First-principles data

Compound; Symmetry; Case; Functional; Remark; Result
Ga-doped rutile TiO₂ with 2 Ga replacing Ti and 1 O vacancy per 8 formula units; -; most stable configuration found, (101)-oriented film pseudomorphic on SnO₂, P1 symmetry; LDA; "not checked against measurements; for one orientation of the dopants; the film keeps a shear from its dopants' order"; "in-plane strain εa imposed through the basal lattice constant (tensile > 0) 3.85 %; film in-plane strain set through cell parameter c (positive in tension) 8.36 %"
SiO2 on Si(001); -; "Si atom (bonded to 3 Si at 2.33 to 2.38 Å and 1 Al at 2.41 Å; bonded to the added Al; 1.9 Å into the Si from the interface) at a Si dangling bond (backed by three Si, a model of the Pb1 centre) with Al in place of the Si (charge 0; 0.8 Å into the Si from the interface) in a stack"; PBEsol ΔSCF on HSE06 geometries; "atoms' shifts narrowly missed their lab check; one small model of the interface; the frozen core made Si's shifts 12% too large in test molecules"; "Si 2p XPS chemical shift from the mean binding energy inside the defect-free silicon -0.33 eV; initial-state Si 2p CLS vs. the mean line of the defect-free Si interior -0.37 eV; final-state relaxation part of the Si 2p chemical shift vs. the average line inside defect-free silicon 0.04 eV"
aqueous conversion of [Hf(HPO4)(H2PO4)(OH)3(H2O)]²⁻ (distorted octahedral, singlet, ligand bound by 2 phosphoryl O, protonated at phosphoryl O ×3) to [Hf(H2PO4)2(OH)4]²⁻ (octahedral, singlet, ligand bound by 2 phosphoryl O, protonated at phosphoryl O ×4); -; "balanced by liquid water; ligand, in any protonation state: phosphate"; PBE0-D3(BJ)/SMD//B3LYP-D4 with no outer waters; not checked against measurements; ΔG° at 25 °C 6.1 kJ mol⁻¹
the reaction Al(CH3)2Cl* → Al(CH3)Cl* + CH3* on Al-terminated γ-TiAl(110) precovered with 8.8 Cl per nm²; -; 1.37 nm² cell; r2SCAN+rVV10//rev-vdW-DF2; "the same calculation in rev-vdW-DF2 missed its lab check on clean surfaces' barriers; the surface itself rearranges; the layer rearranges into a lower form than its reference; an adsorbed state may be short-lived; the layer has a lower arrangement that the search missed; the barrier may be far too high, as the path may not begin at the reactant's lowest pose; the saddle has no imaginary mode on a rigid slab; counts from the reactant's rearranged layer; the top may be too high, as its layer is in a higher form than the reactant's; the search may have missed a lower arrangement of the layer; may include a further rebuilding of the surface; the layer is metastable; the saddle is mainly another motion than the bond's breaking; the slab's lower magnetic state isn't used"; barrier height from the adsorbed reactant to the transition state 1.54 eV
HfO2/SiO2 on Si0.75Ge0.25(001) strained to Si; -; "Si atom (bonded to 1 O at 1.61 Å, 1 Br at 2.23 Å and 2 Ge at 2.36 to 2.37 Å; bonded to the added Br; 0.4 Å into the Si0.75Ge0.25 from the Si0.75Ge0.25/SiO2 interface at the channel's lower face) at a Si dangling bond (backed by two Ge and one O) with added Br (charge 0; 0.6 Å into the amorphous SiO2 from the Si0.75Ge0.25/SiO2 interface at the channel's lower face) in a stack"; r2SCAN ΔSCF on HSE06 geometries; "atoms' shifts narrowly missed their lab check; one small model of the interface; the alloy is an ordered stand-in; the frozen core made Si's shifts 12% too large in test molecules"; Si 2p core-level shift relative to the same atom in the defect-free structure 0.61 eV
diffusion of subsurface B toward the Si-terminated PtSi(011) surface; -; a, b, c labelled so that b < a < c, 1.3 B atoms per square nanometre, from the lowest-energy site no deeper than 2.37 Å to the lowest-energy site on the surface; BEEF-vdW + harmonic transition-state theory on rescaled rev-vdW-DF2 geometries and vibrations; "not checked against measurements; a host atom moved far off its site; a lower route may have been missed; the saddle leads to a state with a displaced host atom"; "lg(k/s⁻¹) at 200 °C 5.6; lg(k/s⁻¹) at 300 °C 7.0; lg(k/s⁻¹) at 400 °C 7.9"
zinc-blende AlAs; F-43m; vacancy of As next to interstitial H, charge +2, C3v symmetry, local vibrational mode: the 2nd highest of 3, a bend or wag of H across its bond to Al, 2-fold degenerate; PBEsol at r2SCAN's lattice; -; harmonic mode frequency ω (64-site supercell, Brillouin zone sampled at one point) 508 cm^-1
adsorbed SiH₂I₂ on the silicon-terminated (111) surface of NiSi₂ already bearing 5.2 CH₂CHCH₂ per square nanometer; -; slab cell with a surface area of 1.15 nm²; rev-vdW-DF2; "the surface itself rearranges; the layer has a lower arrangement that the search missed; the search may have missed a lower arrangement of the layer"; "total net Bader charge summed over the adsorbate atoms 0.04 e; adsorbate-induced work function change -0.02 eV; upper end of the adsorbate's harmonic vibrational spectrum 2193 cm^-1"
a 3-atom Sb cluster on bare ZrN(100); -; unreacted with the surface; r2SCAN+rVV10; "this method missed its lab check; the program warned about an electronic state"; ΔE(upright or heaped − flat-lying) 1.28 eV
initially unpassivated gold (111) surface with chlorine adsorbed to an areal density of 13.7 atoms/nm²; -; removal of one surface atom as AuCl2(g), 0.87 nm² slab cell; rev-vdW-DF2//r2SCAN+rVV10; "not checked against measurements; a rebuilt layer, which a real surface needn't reach; an upper bound"; ΔE_removal at the most favorable site found, with any ligands drawn from the surface 1.70 eV
polar orthorhombic (Pca21) Hf0.5Zr0.5O2 with Lu on 6.25% of the cation sites and compensating vacancies on 1.56% of the O sites; -; (001) film at +2% biaxial strain, one quasi-random Hf15Zr15Lu2O63 cell, uniform polarization reversal with oxygen crossing the cation planes, through Pbcm; r2SCAN; "the same calculation in r2SCAN+rVV10 missed its lab check; real films switch at far lower fields"; "theoretical intrinsic coercivity from the steepest slope of the polarization-reversal path, forward 17.6 MV/cm; intrinsic switching field from the maximum slope of the energy path, backward 17.0 MV/cm"
Mo(110), with half a layer of O in threefold hollows (2×1); -; "Cl atom (in ClMoO2; bonded to Mo) of the adsorbed product of the step MoO2Cl2 → MoO2Cl* + Cl*, coverage 0.89 per nm²"; RPBE ΔSCF on r2SCAN+rVV10 geometries; "its lab check passed, but had no case like this; the product may have lower forms"; Cl 2p3/2 binding energy (referenced to the Fermi level, calibrated to one measured line) 198.17 eV
gaseous Pt(OH)(dmap); -; name: (1-dimethylamino-2-propoxo)(hydroxo)platinum; r2SCAN-D4//ωB97X-D3(BJ); not checked against measurements; "first vertical ionization energy 7.32 eV; first adiabatic ionization energy 6.93 eV; vertical EA 0.34 eV; AEA 0.95 eV"
amorphous In-Zn mixed oxide with a molar In-to-Zn ratio of 5:1; -; "O atom (bonded to 2 In and 1 Zn; 3.66 Å from the defect) at interstitial H (charge -1; as H on metal; nearest metals In at 1.9 Å, In at 1.9 Å, In at 3.1 Å, In at 3.3 Å and Zn at 3.4 Å)"; r2SCAN; "such values missed their lab check; a learned potential made the glass; usually not the lowest form at this charge"; "¹⁷O quadrupolar coupling constant C_Q 4.77 MHz; electric-field-gradient (EFG) asymmetry η 0.15"
HCOOH* dissociation into HCO* and OH* on Ru(0001) with 5.9 preadsorbed CO per nm²; -; slab cell with a surface area of 1.02 nm²; harmonic transition-state theory on rev-vdW-DF2; this method missed its lab check on clean surfaces' barriers; "log10 kf(200 °C) in s⁻¹ 7.2; log10 kf(300 °C) in s⁻¹ 8.2; log10 kf(400 °C) in s⁻¹ 8.8"
amorphous Ga-Zn mixed oxide with a molar Ga-to-Zn ratio of 2:1; -; "Ga atom (bonded to 5 O; 2.37 Å from the defect) at interstitial H (charge -1; as a hydroxyl; nearest metals Ga at 2.4 Å, Zn at 2.5 Å, Zn at 2.7 Å, Ga at 3.2 Å and Ga at 3.2 Å)"; r2SCAN; "not checked against measurements; a learned potential made the glass; metals trap two of the electrons; without the cell's charged background, about 0.2 eV higher per unit of positive charge; with the core hole its sign may differ"; "initial-state ΔBE(Ga 1s) vs. the Ga mean in the defect-free film 0.32 eV; initial-state Ga 1s core-level shift (CLS) from the same atom's binding energy in the pristine structure 0.00 eV"
amorphous SiO2 with 4.1 OH per nm²; -; "reaction O-H* + O-In(OH)2* → (O)2In(OH)* + H2O (condensation; following O-H* + InMe3 → O-InMe2* + CH4 and then O-InMe2* + H2O → O-InMe(OH)* + CH4 and then O-InMe(OH)* + H2O → O-In(OH)2* + CH4; the grafted In is bonded to one O and one OH of the surface), 1.45 nm² cell"; rev-vdW-DF2//r2SCAN+rVV10; "not checked against measurements; one patch of a glass that a learned potential made"; "activation energy 0.16 eV; reverse energy barrier from the product state before desorption 0.10 eV; overall barrier Eb (biggest climb from any state to a downstream state, up to and including desorption) 0.94 eV"
F-terminated m-ZrO₂(1̄11) (18.0 F nm⁻²); -; "reaction Zr* + F* + Hacac(g) → Zr(acac)* + HF(g) at a top Zr atom (originally bonded to 6 F; already out on the surface, 6.4 Å from its lattice site), rebuilt surface, 1.33 nm² simulation cell"; RPBE//r2SCAN+rVV10; "not checked against measurements; includes a rearrangement of the surface; the surface has many rebuilt forms, and lower ones may exist; the surface is metastable, as it has a lower form"; reaction energy of ligand uptake 0.51 eV
hydroxylated wz-ZnO(0001) with 5.6 bridging OH per nm²; -; reaction OH* + H2O2 → OOH* + H2O (surface group's replacement), in-plane supercell area 1.08 nm²; r2SCAN+rVV10; the polar slab has an unscreened field; ΔE_ZPE of adsorption, prior to reaction 0.01 eV
polar dissociation of an isolated GaCl₂(NiPr₂) molecule to GaCl(NiPr₂)⁺ and Cl⁻ by electron impact; -; -; ωB97M-V//ωB97X-D3(BJ); not checked against measurements; 0 K thermochemical threshold energy 7.25 eV
bare (101̄0) face of GaN; -; F atom (bonded to Xe) of intact adsorbed XeF2, coverage = 1.01/nm2; r2SCAN on r2SCAN+rVV10 geometries; "at best metastable, as a reacted form is lower; less sure, as electrons probably drifted into a level that the hole pulls down"; "Bader charge of F with the core hole (hole charge included) 0.01 e; adsorbate Bader electron gain in the core-hole state (overstates charge transfer) 0.77"
1:1 reaction of gaseous Ti(C₆H₆)₂ and SiH₄ yielding solid TiSi plus 2 C₆H₆ and 2 H₂ in the gas phase; -; -; CCSD(T) with measured sublimation enthalpies and rev-vdW-DF2's formation energy of the solid; -; 298 K reaction enthalpy -1.63 eV
the reaction CH3N* → CH3* + N* on Al-terminated Ni2Al3(10-11); -; -; optB88-vdW//rev-vdW-DF2; not checked against measurements; reaction energy with each species adsorbed separately -1.22 eV
cubic diamond (C); -; In on a lattice site (In_C), charge 0, spin 1/2, about C3v symmetry, nucleus: C with 4 C at 1.52 to 1.54 Å, 3.66 Å from the atom with the most spin, mean of 3 alike; HSE06; -; "isotropic ¹³C hyperfine coupling constant 6.68 MHz; axial component b of the carbon-13 hyperfine tensor (A∥ = a + 2b) 1.68 MHz; spin-up minus spin-down electron count in the atom's Voronoi cell 0.011 electrons; integrated s spin density inside the atomic PAW sphere 0.001 electrons; atomic p spin population ρp (PAW sphere) 0.007 electrons"
vacuum-separated ZrO₂ (101) slab containing 8 cation planes and constructed from the non-centrosymmetric orthorhombic structure (space group Pca2_1); -; polar axis ∥ c, biaxial strain ε = -1.5%, 1 × (OH⁻ on the +P face, H⁺ on the −P face) added per 36 Å² surface cell; r2SCAN+rVV10; "not checked against measurements; the bare film is only metastable"; adsorption energy ΔE_ads of H₂O on the bare slab, normalized per pair of surface charges added (negative if stabilizing) -3.719 eV
H/Si(111) at 1 ML on top Si sites with 5.2 H atoms per nm² swapped for F; -; one impact of a neutral 50 eV Ar atom, normal incidence, aim point 0.1 Å from the highest-lying Si, line–atom distances 0.10 Å (H, 1.5 Å above top) and 0.10 Å (Si, at top), 0 K slab, depth = distance below the highest host atom, negative when above; r2SCAN molecular dynamics; one trajectory, not a mean; "projectile depth position (t = 0.8 fs) -4.42 Å; projectile depth position (t = 5 fs) -3.78 Å; projectile depth position (t = 9.2 fs) -3.13 Å; projectile depth position (t = 13.4 fs) -2.49 Å; projectile depth position (t = 16.7 fs) -2.04 Å; projectile depth position (t = 18.2 fs) -1.85 Å"
OSG (SiCOH) with a Si-CH₂-Si to Si-O-Si ratio of 1:3 (Si₃₂C₁₆O₄₈H₃₂ cell); -; reaction Si-C + CH3OH → Si-OCH3 + H-C of one molecule with one Si-C bond, single typical site: bond length 1.86 Å, Si under attack with 2 O and 2 C neighbors, departing C with 2 H and 2 Si neighbors and angles to the bond of 108°, 110° and 118°; PBE0-D3(BJ) on r2SCAN+rVV10 geometries; "barely checked against measurements; the glass is a bond-switching model; probably about 0.2 eV too low, to judge by coupled cluster on molecules"; "reaction barrier measured from the free molecule and the empty glass 1.87 eV; activation barrier ΔE‡ referenced to the molecule's most stable precursor state at the bond 2.50 eV"
MgO; -; Na–Al complex (Na_Mg–Al_Mg), charge 0, atom: Na with 6 O at 2.21 to 2.22 Å, part of the defect; r2SCAN ΔSCF; such values missed their lab check, which had only other elements; "Na 1s XPS chemical shift vs. Na on the Mg site (q = -1) 0.42 eV; initial-state Na 1s binding-energy shift with respect to the Na_Mg defect with charge -1 0.42 eV; final-state component of the Na 1s CLS (vs. Na_Mg with q = -1) 0.00 eV"
a-In–Ga–Zn–O with cation ratio In:Ga:Zn = 1:1:4; -; "O atom (bonded to 1 In, 1 Ga and 1 Zn; 3.87 Å from the defect) at interstitial H (charge -1; as H on metal; nearest metals Zn at 1.6 Å, Ga at 2.2 Å, Ga at 2.6 Å, Ga at 3.0 Å and Zn at 3.1 Å)"; r2SCAN; "such values missed their lab check; a learned potential made the glass; usually not the lowest form at this charge; includes a lasting rearrangement of the glass"; "¹⁷O quadrupolar coupling constant C_Q 4.46 MHz; electric-field-gradient (EFG) asymmetry η 0.14"
4H-SiC; -; Mg–Ge complex (Mg_Si–Ge_Si), hk configuration on Si sites, total magnetic moment 2 μ_B for q = 0 and 1 μ_B for q = -1; HISS; "the pair isn't bound at some charges; from an extrapolated curve; such barriers missed their lab check, and real ones can be far lower"; classical barrier for hole capture at charge state -1 (configuration-coordinate diagram) 0.19 eV
amorphous In-Zn mixed oxide with a molar In-to-Zn ratio of 1:2; -; "O atom (bonded to 1 In and 3 Zn; 3.23 Å from the defect) at an O vacancy (charge 0; the missing O was bonded to 3 In and 2 Zn; nearest metals Zn at 1.6 Å, In at 1.9 Å, In at 2.4 Å, Zn at 2.4 Å and In at 2.7 Å)"; r2SCAN; "such values missed their lab check; a learned potential made the glass; includes a lasting rearrangement of the glass"; "¹⁷O quadrupolar coupling constant C_Q 1.93 MHz; electric-field-gradient (EFG) asymmetry η 0.14"
charge-compensated Mg-doped Hf₀.₇₅Zr₀.₂₅O₂, space group Pbcn (No. 60), 3.12% cation-site doping, 1.56% of O sites vacant; -; stress-free, Hf₂₃Zr₈MgO₆₃ SQS supercell, one configuration; r2SCAN+rVV10; -; "mean Mg charge state from Bader partitioning, positive for electron loss 1.76 e; mean Hf charge state from Bader partitioning, positive for electron loss 2.73 e; mean Zr charge state from Bader partitioning, positive for electron loss 2.69 e; mean O charge state from Bader partitioning, positive for electron loss -1.37 e"